Calculated properties

Q: What does DFT-r2SCAN give for orthorhombic LuScNi<sub>2</sub>Ga<sub>4</sub> [Amm2]?
A: The bulk modulus is 115 GPa.

Q: What does DFT-PBEsol give for the point defect Li<sub>i</sub><sup>×</sup> in hexagonal lithium arsenide [P6<sub>3</sub>/mmc] (As-rich environment, 24 atoms per supercell)?
A: The formation energy is 1.59 eV.